When the band of the symmetric C-H stretch of CH3 bonded to O (3 modes per cell) at the reacting site after the step Hf-O-H* + Ti(OMe)4 → Hf-O-Ti(OMe)3* + MeOH (earlier: HfCl4 binds at O-H and loses Cl as HCl, then H2O replaces the grafted group's Cl with OH, releasing HCl (three times)) on α-cristobalite SiO$_2$(101) with a single-silanol density of 4.9 nm⁻² (1.6 nm² surface cell) is calculated with DFT (PBEsol) (remark: not checked against measurements; the product may have lower forms; rough, from few k-points), the infrared band strength per cell, summed over the two in-plane axes is 120 km/mol.